We ran DD-RSH-CAM on Hf on Al's site in GaAl7N8 (Cm) (an ordered alloy, on the 4b site with 4 N neighbours at a mean 1.89 Å) and found that its nearest-neighbour Hf–N distance, charge state +1 is 2.03 Å, its hafnium displacement from the lattice site in the +1 charge state is 0.07 Å, its nearest-neighbour Hf–N distance, charge state 0 is 2.03 Å, its hafnium displacement from the lattice site in the 0 charge state is 0.16 Å, its nearest-neighbour Hf–N distance, charge state -2 is 2.01 Å and its hafnium displacement from the lattice site in the -2 charge state is 0.39 Å.